First-principles data

Q: What does HSE06@PBE give for an ultrathin sheet of molybdomenite (PbSeO3) (2-layer)?
A: The electron affinity (EA) is 2.34 eV.

Q: What does DFT (PBEsol) give for a (001) film of ZrTiO4 (about 8 Å thick ({001} on the underlying tetragonal axes), with S for the outermost O)?
A: The electron affinity (EA) is 5.51 eV.